trigonal BaSi2 (P-3m1, No. 164) was studied in DFT-r2SCAN, where its volume-normalized absorption cross section of a small nanosphere in water (400–700 nm) equals 12 μm²/μm³ and its volume-normalized absorption cross section of a small nanosphere in water (700–1350 nm) equals 6.4 μm²/μm³.